First-principles data

LaNiSn in Pnma by r²SCAN, from the Fermi surface => mean plasma frequency 2.64 eV
Lu3Ni3Pb2 in Cmcm by r²SCAN+rVV10, from the Fermi surface => mean plasma frequency 4.06 eV